Simulation summary

compound; method; shortest W-O distance, centre to ligand [Å]; maximum W-O distance between the central atom and its ligands [Å]; intrinsic atomic orbital charge on the central W [e]; net Bader charge on the W center [e]
gaseous WO(OiPr)4; PBE0-D3(BJ); 1.695; 1.897; 1.99; 3.08